Calculated properties

Mn5Si3 (I4/mcm) by r²SCAN + spin-orbit coupling → magnetic anisotropy energy density 0.13 MJ/m³, magnetic anisotropy energy (MAE) 0.017 meV per magnetic atom, anisotropy field 0.21 T, hardness parameter κ 0.25, theoretical maximum energy product 231 kJ/m³
Fe7Ge4 (Cmcm, #63) by r²SCAN + spin-orbit coupling → magnetic anisotropy energy density 0.34 MJ/m³, magnetic anisotropy energy (MAE) 0.043 meV per magnetic atom, anisotropy field 0.84 T, hardness parameter κ 0.64, theoretical maximum energy product 211 kJ/m³